Task: estimate the ωB97M-V without VV10//ωB97X-D3(BJ) result for gaseous ZrCl4(NH3) (name: amminetetrachlorozirconium) (remark: not checked against measurements).
Answer: mean static electronic polarizability 16.3 Å³

Task: estimate the ωB97M-V without VV10//ωB97X-D3(BJ) result for gaseous In(NMe2)3 (name: tris(dimethylamido)indium) (remark: not checked against measurements).
Answer: mean static electronic polarizability 21.3 Å³